## IGZO (InGaZnO4) (space group P2/m, monoclinic), phosphorus replacing oxygen (P_O), chemically ordered cations, lowest-energy relaxed structure in each charge state
DD-r2SCAN results
remark: not checked against measurements
relaxation volume (charge +1, Fermi level at the valence band top): 17.6 Å³
relaxation volume (charge +1, Fermi level at the conduction band bottom): 21.3 Å³
slope of the formation energy with tensile biaxial strain in the (001) plane (charge +1, Fermi level at the valence band top): 1 meV/%
slope of the formation energy with tensile strain under uniaxial stress along [100] (charge +1, Fermi level at the valence band top): -6 meV/%

## β-silicon nitride, bismuth replacing silicon (Bi_Si), lowest-energy structure taken separately for each charge
DD-r2SCAN results
remark: not checked against measurements
relaxation volume (charge +1, Fermi level at the valence band top): 13.1 Å³
relaxation volume (charge +1, Fermi level at the conduction band bottom): 15.4 Å³
slope of the formation energy with tensile biaxial strain in the (001) plane (charge +1, Fermi level at the valence band top): -339 meV/%
slope of the formation energy with tensile strain under uniaxial stress along [100] (charge +1, Fermi level at the valence band top, minimum over orientations): -115 meV/%
slope of the formation energy with tensile strain under uniaxial stress along [100] (charge +1, Fermi level at the valence band top, maximum over orientations): -85 meV/%

## 4H-silicon carbide, selenium replacing carbon (Se_C), lowest-energy structure taken separately for each charge
r²SCAN results
remark: not checked against measurements
relaxation volume (charge +2, Fermi level at the valence band top): 13.5 Å³
relaxation volume (charge +2, Fermi level at the conduction band bottom): 14.2 Å³
slope of the formation energy with tensile biaxial strain in the (001) plane (charge +2, Fermi level at the valence band top): -423 meV/%
slope of the formation energy with tensile strain under uniaxial stress along [100] (charge +2, Fermi level at the valence band top): -169 meV/%

## alpha-alumina, zirconium interstitial (Zr_i), in the lowest-lying minimum on its diffusion path
GGA-PBEsol results
remark: a rival form or path lies close; not checked against measurements
relaxation volume (charge +2, Fermi level at the valence band top): 28.1 Å³
relaxation volume (charge +2, Fermi level at the conduction band bottom): 44.5 Å³